Computed values

ScPt$_{12}$Sn$_3$ [P4/mmm], neutral Pt monovacancy (site 1 of 5), calculated in a cell of 32 atoms by r2SCAN meta-GGA => mean outward shift of the defect site's first shell of neighbours -0.020 Å, largest shift of a host atom 0.038 Å
In8Ge2Sb4SeS [Amm2] by PET-OMat-S (machine-learned potential) => formation energy -0.15 eV/atom
CoCu$_6$(10-11) surface [R-3m], film 10.8 angstroms in thickness by r2SCAN meta-GGA => mean distance to the nearest neighbour 2.472 Å, distance between the film's outermost nuclei 10.37 Å, shortest distance between two atoms 2.395 Å
RuSn4 [Ccce] by DFT (PBEsol) => volume 22.8 Å³/atom
IrNi$_7$ [Fm-3m], Ir-site Ru, 1 in every 4 substituted by HSE06 hybrid DFT (remark: doubtful: the cell isn't fully relaxed) => density of states within about 0.4 eV of the Fermi level 0.390 states/eV per atom, spin polarisation near the Fermi level -57.23 %, net spin moment of the cell 31.8 μB, largest spin moment on one atom 1.812 μB
InRhF$_6$ [C2/m], two-dimensional structure, 2 monolayers by r²SCAN+D3(BJ) (remark: doubtful) => hole mass (harmonic mean over directions) 5.623 m_e
TiNbCN [P-6m2], C-site P (next to 5 Nb), 8.33% P-doped by r2SCAN meta-GGA => lattice constant a 3.645 Å, lattice constant c 13.02 Å, mean distance from the doped site to its 5 nearest neighbours 2.331 Å, change in volume per atom 2.108 %
o-MAX TiMo$_2$AlC$_2$ by DFT-LDA => density of states within about 0.4 eV of the Fermi level 0.444 states/eV per atom
ZnGa$_2$SnN$_4$ [Pmm2], neutral Ga monovacancy, calculated in a cell of 32 atoms by HISS => theoretical gap between filled and empty levels 1.318 eV, net spin moment of the cell 3 μB, largest spin moment on one atom 0.705 μB
BaRhPdSb2 [P4/nmm] by r²SCAN+D3(BJ)+SOC => density of states within about 0.2 eV of the Fermi level 0.530 states/eV per atom
Sc$_3$Si$_5$ [P1], neutral Si monovacancy (8-fold site), in the silicon-rich limit, using a cell of 32 atoms by MACE-MPA-0 (machine-learned potential) => formation energy 0.82 eV
InGa$_2$B$_2$P$_5$(11-20) surface [R3m], film 5.4 angstroms in thickness by r²SCAN+D3(BJ)-ATM (remark: doubtful: the cells may differ in a second way, such as a distortion that only some of them made, so their differences needn't come from the stated change) => electron affinity 4.39 eV
In$_6$AsSb$_5$ [C2], neutral Sb monovacancy (site 5 of 5), 36-atom simulation cell, with respect to the elemental phases by rev-vdW-DF2 (remark: doubtful: it includes the strain energy of another functional's geometry) => formation energy 1.95 eV
PdAuAl$_4$(101) surface [P4/mmm], film 13.7 angstroms in thickness by HSE06 hybrid DFT => theoretical band gap 0.00 eV
SrY$_3$In$_4$ [P4/mmm] by HSE06 hybrid DFT => density of states within about 0.4 eV of the Fermi level 0.467 states/eV per atom
Ti$_8$Al$_2$CN$_5$ [P-3m1] by MACE-MPA-0 (machine-learned potential) => bulk modulus 206 GPa